Benchmark for EuBr2 (P4/n)

Density. Calculations give 5.65 g/cm³ with r²SCAN+rVV10. In the lab it is 5.44 g/cm³.

Formation energy. Calculations give -2.329 eV/atom with r²SCAN+rVV10. Measurements give -745 kJ/mol, or -2.57 eV/atom (formation enthalpy, tetragonal) and -719.6 kJ/mol, or -2.486 eV/atom (formation enthalpy, tetragonal, 298.15 K).